DFT results

Task: estimate the HSE result for zinc-blende GaN (F-43m, cubic) (under biaxial strain of -2.4% in the (001) plane).
Answer: calculated band gap 3.09 eV
When unstrained GaN (cubic, F-43m) is measured, the band gap is 3.23 eV (300 K).

Task: estimate the r²SCAN result for In4NAs3 (P3m1, trigonal) (pressure: 4.5 GPa).
Answer: lowest q = 0 optical phonon frequency ν_opt (minus sign if imaginary) 28.02 cm^-1